Computed values

| crystal | symmetry | case | functional | remark | result | observed |
|---|---|---|---|---|---|---|
| YAl3N4 | C2/m | (100) surface, 4.9 Å film | PBEsol | doubtful: the gap is so narrow that the bands may be crossed or inverted | computed energy gap 0.06 eV | - |
| In2Ga2P3Bi | Cm | - | LDA | doubtful: it includes the strain energy of another functional's geometry | E_f -0.15 eV atom⁻¹ | - |
| Ga2ZnS4 | - | (101)-oriented film, approximately 9 Å thick, indexed in the ordered unit cell, with Te on the outermost S sites | SCAN | - | E_vac − E_CBM 3.86 eV | - |
| SrB6 (110) | Pm-3m | 11.8 Å thick film | PBEsol | - | work function φ 4.96 eV | SrB6 (Pm-3m): work function 2.67 eV (thermionic emission) |
| MgSiO3 | R3c | (11-20) surface, 4.9 Å film | PBEsol | doubtful: it includes the strain energy of another functional's geometry | specific surface energy 1.42 J/m^2 | - |
| FeMoP (010) | Pnma | 3.6 Å thick film | PBE | doubtful | average DOS within approximately ±0.2 eV of the Fermi level 1.031 states/eV per atom | - |
| rock-salt NaF (001) | - | 9.4 Å thick film | PBE | - | average nearest-neighbor distance ⟨dNN⟩ 2.341 Å; film thickness measured between the outermost atomic centers 7.067 Å; shortest interatomic distance d_min 2.334 Å | - |
| GaIn2Sb3 | Pm | substitutional Ge impurity at the Sb site (GeSb) (site 2 of 6), 1-in-12 replacement | PBEsol | doubtful | substitution energy E_sub 0.55 eV | - |
| Zn2MgO3 | I-4m2 | (001) biaxial strain, ε∥ = -2.4% | PBEsol | - | lattice constant a 3.160 Å; c 14.00 Å | - |
| SbGaSe2Te | R3m | - | revPBE+D3(BJ) | doubtful: it includes the strain energy of another functional's geometry | E_f -0.30 eV atom⁻¹ | - |
| SiGe (100) | C2/c | H-passivated thin film, t = 9.6 Å | HSE06@PBE | - | computed minimum direct energy gap 1.683 eV | - |
| Al3Ga2InN6 | P3m1 | neutral vacancy on the Ga sublattice (VGa) (site 1 of 2), 48-atom cell, μi = μi(pure element) | PET-OMat-S (machine-learned potential) | - | energy of formation 6.60 eV | - |
| LiNaCl2 (110) | P4/mmm | 5.4 Å thick film | PET-OMAD-S+D3(BJ) (machine-learned potential) | - | specific surface energy 0.32 J/m^2 | - |
| CuSnO2 | P4mm | atomically thin sheet, 2-layer stack | revPBE+D3(BJ) | doubtful | work function φ 5.09 eV | - |
| 2H-Ag | - | substitutional Si impurity (SiAg), 1-in-36 replacement | PBEsol | - | average DOS within approximately ±0.4 eV of the Fermi level 0.274 states/eV per atom | - |
| Nb2Ta2AsP3 | Cm | substitutional Mo impurity at the Ta site (MoTa) (site 2 of 4), Mo doping level: 12.5% | PBEsol | - | average DOS within approximately ±0.4 eV of the Fermi level 0.243 states/eV per atom | - |
| OsTiP | P-62m | substitutional Nb impurity at the Ti site (NbTi), Nb doping level: 11.1% | PBEsol | - | average DOS within approximately ±0.4 eV of the Fermi level 0.600 states/eV per atom | - |
| AlCuTi2 | Pmmm | neutral Al-on-Cu antisite defect (AlCu), 32 atoms/cell | r2SCAN | - | average DOS within approximately ±0.4 eV of the Fermi level 0.823 states/eV per atom | - |
| Si6C5Ge | Pmm2 | - | r2SCAN | - | lattice constant a 3.125 Å; b-axis length 9.853 Å; c 4.531 Å | - |
| TiMo2Si6 | C222 | neutral Mo vacancy, 36-atom cell, from the pure elements | optB88-vdW | doubtful: it includes the strain energy of another functional's geometry | energy of formation 2.87 eV | - |
| low cristobalite (SiO2) | - | - | HSE06@PBE | - | computed energy gap 7.46 eV | SiO2 (amorphous, fused silica): band gap 9.0 eV (298 K) |
| pilsenite (Bi4Te3) | - | substitutional P impurity at the Te site (PTe) (3-fold site), 1-in-12 replacement | r2SCAN+rVV10 | - | substitution energy E_sub 0.89 eV | - |
| TiGeN2O | Cc | - | PBEsol | - | Debye temperature ΘD from the average sound velocity 437.0 K | - |
| Bi3SbSe3Te3 | Pm | - | PBEsol+D3(BJ) | doubtful: it includes the strain energy of another functional's geometry | E_f -0.24 eV atom⁻¹ | - |